Simulation summary

In₃PAs₂ [Imm2, orthorhombic] by r2SCAN+D3(BJ) → transverse speed of sound in a polycrystal 2.403 km/s, elastic Debye temperature 265.5 K
MgCd₂ZnTe₄ [Pm, monoclinic] by PBEsol → transverse speed of sound in a polycrystal 1.694 km/s, elastic Debye temperature 177.6 K
TaW [Cmmm] by LDA → transverse speed of sound in a polycrystal 2.219 km/s, elastic Debye temperature 293.8 K
YInN₂ [C2/m, monoclinic], C2/m ordering by PET-OMat-S (machine-learned potential) → transverse speed of sound in a polycrystal 3.601 km/s, elastic Debye temperature 494.0 K
Be [Fm3̄m, cubic] by PBEsol → transverse speed of sound in a polycrystal 7.665 km/s, elastic Debye temperature 1263 K; vs measured: Be (P63/mmc): transverse speed of sound 8.71 km/s; Be (phase not stated): Debye temperature 1440 K (limit as T approaches 0 K)
Zn2SnGeN4 [Pc] by PBEsol → transverse speed of sound in a polycrystal 3.534 km/s, elastic Debye temperature 507.7 K
BeZn₂S₂Se [Imm2, orthorhombic] by PBEsol → transverse speed of sound in a polycrystal 3.068 km/s, elastic Debye temperature 385.9 K
Cs₂Ge₂Cl₃Br₃ [Cm, monoclinic] by PBE → transverse speed of sound in a polycrystal 1.277 km/s, elastic Debye temperature 127.0 K